Simulation summary

r2SCAN predicts that the 193Ir Mössbauer parameters of RhIrGe2 in Pmn21, #31 has an Ir quadrupole splitting of 3.31 mm/s, an iridium electric field gradient (Vzz) of 20.8 ×10²¹ V/m² and an electric field gradient asymmetry η at the iridium nucleus of 0.43.
r²SCAN+SOC gives electrons as charge carriers in D023 HfAl3 (remark: The undoped crystal's own electrons and holes change the coefficient by 10 μV/K or more up to 10²¹ per cm³ at 300 K, up to 10²¹ at 600 K and up to 10²¹ at 900 K, and the second set's often at heavier doping and lower temperature too. Those values, of which some even have their sign reversed, hang on the overlap, and on giving electrons and holes the same relaxation time) a Seebeck coefficient S at T = 300 K and doping concentration 1e+21 cm⁻³ of 1 uV/K.
r2SCAN gives the 197Au Mössbauer spectrum of Ag7Au3Sb in P3m1 an Au quadrupole splitting of 1.40 mm/s, a gold electric field gradient (Vzz) of 12.2 ×10²¹ V/m² and an electric field gradient asymmetry η at the gold nucleus of 0.74.
r²SCAN+rVV10 predicts that BiMnIn2S6 in P21/m, #11 has a phonon band center of 188 cm^-1, a Debye temperature from the first moment of the phonon density of states of 360 K, a widest phononic band gap of 24 cm^-1, a zero-point energy of 34.9 meV per atom and a constant-volume specific heat capacity at 298 K of 0.335 kJ/(kg K).
r²SCAN+SOC predicts that MgTi2CoIr2Al2 in P-4m2, #115 has an orbital moment per Co atom (M ∥ c) of 0.035 μB and an orbital moment μL of Co for spins parallel to the a axis of 0.035 μB.
r²SCAN+SOC gives TaCoIrCu in F-43m, #216 a MAE density of -2.37 MJ/m³ and a MAE of -0.81 meV per magnetic atom.
r²SCAN+rVV10 predicts that LiTl3Np2S6 in C2/m, #12 has a magnetic moment of 0.00 Bohr magnetons per atom.
r2SCAN predicts that Y3RhPt2Al2Sn in Amm2, #38 has a platinum electric field gradient (Vzz) of 39.2 ×10²¹ V/m² and an electric field gradient asymmetry η at the platinum nucleus of 0.05.